[DFT-r2SCAN] NaSiON (Pca21): electrons per atom (filled shells, Si 3p) = 1.1, band centre from the valence band top (filled shells, Si 3p) = -4.40 eV, electrons per atom (filled shells, O 2p) = 5.2, band centre from the valence band top (filled shells, O 2p) = -2.21 eV, electrons per atom (filled shells, N 2p) = 4.6, band centre from the valence band top (filled shells, N 2p) = -3.41 eV